DFT results

(101)-oriented alpha-cristobalite SiO2 with 4.9 Q3 Si-OH surface sites per nm², band of the Si-O stretch of OH bonded to Si (mixed with the motion of the slab's own bonds; 3 modes per cell) at the reacting site after the step Y-O-H* + HfCl4 → Y-O-HfCl3* + HCl (earlier: YCp3 binds at O-H and loses Cp as CpH, then H2O replaces the grafted group's Cp with OH, releasing CpH (twice)), cell area 1.6 nm² | r2SCAN+rVV10 (remark: not checked against measurements; one OH had gained or lost an atom beforehand, which the equation doesn't show; the product may have lower forms) | integrated IR absorption intensity per cell, polarised along the surface normal 240 km/mol